a free-standing (-111) film of 6 cation layers cut from monoclinic (P21/c) HfO2, 2×1 cell, bare, doped with 2 Y for Hf and 1 O vacancy per 87 Å² cell, dopants in the second cation layer by LDA on r2SCAN+rVV10 geometries (remark: not checked against measurements; includes a move of the O vacancy to the surface) → solution energy (taking up bixbyite Y2O3 and giving off monoclinic HfO2) 0.440 eV per Y, change on doping in the vacuum-level step (face near the dopants minus far face) -0.31 eV